Calculations on RuCd6 (space group Fm-3m) with PET-OMat-S (machine-learned potential) yield a formation energy of 0.06 eV per atom.
Calculations on Ca2YAu2AgIn3 (space group Amm2) with r2SCAN+SOC (remark: doubtful: it includes the strain energy of another functional's geometry) yield a formation energy of -0.71 eV per atom.
With DFT-r2SCAN, we obtain for NaPdTl2F6 (space group I4/mmm, #139) a formation energy of -1.99 eV per atom.
With AM05, we obtain for Ti2VC (space group P63/mmc, #194) (remark: doubtful: it includes the strain energy of another functional's geometry) a formation energy of -0.35 eV per atom.
Calculations on Ti3Ru4Zn (space group R-3m, #166) with DFT-r2SCAN yield a formation energy of -0.66 eV per atom.
With HSE06+D3(BJ), we obtain for Sn3S2SeTe3 (space group R3) (remark: doubtful: it includes the strain energy of another functional's geometry) a formation energy of -0.26 eV per atom.
Calculations on CaTiSb2 (space group R3m, #160) with PET-OMat-S (machine-learned potential) yield a formation energy of -0.60 eV per atom.
With vdW-DF3-opt2, we obtain for Ba4ZnCdAs2Sb2 (space group Cm, #8) (remark: doubtful: it includes the strain energy of another functional's geometry) a formation energy of -0.93 eV per atom.
Calculations on Y2PtIn (space group P4/mmm, #123) with PET-OMat-S (machine-learned potential) yield a formation energy of -0.88 eV per atom.
With DFT-PBEsol, we obtain for Fe3Co2NiGe3 (space group Amm2, #38) a formation energy of -0.14 eV per atom.
Calculations on Ba5SrS5O (space group Cm, #8) with DFT-r2SCAN yield a formation energy of -2.44 eV per atom.
Calculations on Y2ZrSb3 (space group I4/mmm, #139) with DFT-r2SCAN yield a formation energy of -1.15 eV per atom.